Simulation summary

1. single Rh atom adsorbed on the bare (001) surface of W₂N in the tetragonal β-Mo₂N structure: r2SCAN+rVV10 (remark: this method missed its lab check on metal adatoms; the slab's magnetism may be an artefact; the surface is metastable, as it has a lower form) adatom binding energy relative to the free atom (negative = bound) -5.700 eV
2. indium zinc oxide (amorphous, 1 In per 3 Zn), Zn atom (bonded to 4 O; 3.03 Å from the defect) at interstitial H (charge +1; as a hydroxyl; nearest metals Zn at 2.2 Å, Zn at 2.3 Å, In at 2.7 Å, In at 2.8 Å and Zn at 2.9 Å): r2SCAN meta-GGA (remark: not checked against measurements; a learned potential made the glass; without the cell's charged background, about 0.2 eV higher per unit of positive charge; with the core hole its sign may differ) Zn 1s binding energy shift in the initial-state approximation, relative to the Zn mean in the pristine film -0.13 eV, initial-state contribution to the Zn 1s binding energy shift, referenced to the same atom with no defect present 0.07 eV